{"compound": "Cs2H2S", "space_group": "I4/mmm", "system": "on the lattice of Rb2H2S", "method": "DFT-LDA", "theoretical energy gap [eV]": 2.4}